Simulation summary

1. TlLa2NbMo2O12 in P4/nbm: G0W0 with spin-orbit coupling theoretical electronic band gap 4.6 eV
2. Sr$_2$CaTi$_3$Pd$_6$Sb$_6$ in No. 156: r2SCAN net magnetization 0.0 μB per atom
3. AlCr$_2$V$_3$O$_{12}$ in No. 12: HSE06, on the structure from r2SCAN+U electronic dielectric constant 5.16
4. InAsS$_3$ in No. 36: r2SCAN ion-clamped dielectric constant (r²SCAN) 9.49
5. SmNiB4 in Cmmm, (111) surface, another cut, no spin: r2SCAN surface energy σ 1.8 J m⁻²
6. In$_2$Ge$_3$SiS$_2$ (01$\bar{1}$3) surface in No. 156: r2SCAN+rVV10 (remark: may be polar) surface energy σ 1.0 J m⁻²
7. Na$_2$CaTa$_2$Nb$_2$O$_8$ in No. 38: r2SCAN formation enthalpy -2.6 eV/atom
8. YIn$_{11}$N$_{12}$ in No. 36: Boltzmann equation in r2SCAN+rVV10 r2SCAN BTE mode-averaged phonon linewidth normalized by frequency at 300 K 0.27 %